Computed values

BaCaNi (No. 11) by DFT (PBEsol) (remark: without LO-TO splitting) -> highest zone-center phonon 181 cm-1
Ra2LaMoO6 (Fm-3m), -1.5% biaxial strain in the (001) plane, other dimensions held by PET-MAD-S 1.6 (machine-learned potential) (remark: without LO-TO splitting) -> highest zone-center phonon 717 cm-1
SrPtCuZn (R3m), +1.6% uniaxial strain along [1-100] by DFT (PBEsol) (remark: without LO-TO splitting) -> highest zone-center phonon 228 cm-1
CsIO6Ti (No. 149) by r2SCAN+D3(BJ) (remark: without LO-TO splitting) -> highest zone-center phonon 696 cm-1
BaMgOS (No. 186) by PBEsol+U+D4 (remark: without LO-TO splitting) -> highest zone-center phonon 639 cm-1
Ca3O5Si (No. 215) by r2SCAN meta-GGA (remark: without LO-TO splitting) -> highest zone-center phonon 935 cm-1
open-framework Si (Si24), (010)-plane biaxial strain: +0.5% by r2SCAN meta-GGA (remark: without LO-TO splitting) -> highest zone-center phonon 531 cm-1 [lab value: unstrained Si (diamond, Fd-3m): highest zone-centre phonon = 15.56 THz (Raman spectroscopy)]
Ge3Sn2Se4Te (R3m) by PET-OMAD-S (machine-learned potential) (remark: without LO-TO splitting) -> highest zone-center phonon 184 cm-1